DFT results

| formula | space group | method | remark | mixing enthalpy with respect to Pm AlB<sub>3</sub>PAs<sub>3</sub> and Pm AlB<sub>3</sub>PSb<sub>3</sub> [meV per atom] |
|---|---|---|---|---|
| Al2B6P2Sb5As | Cm | PET-MAD-S 1.6 (machine-learned potential) | doubtful: the cell and its end members may not have kept one structure | -25.11 |